crystal  symmetry  method  result
MgIn5Sn  P4/mmm  r2SCAN meta-GGA  interband ε2 (0.5 eV) 110; interband ε2 (0.75 eV) 77; interband ε2 (1 eV) 74; interband ε2 (1.25 eV) 60; interband ε2 (1.5 eV) 49; interband ε2 (2 eV) 20
TmPd2Si  Pnma  r2SCAN meta-GGA  nearest neighbours (Pd–Si) 2.46 Å; nearest neighbours (Tm–Si) 2.93 Å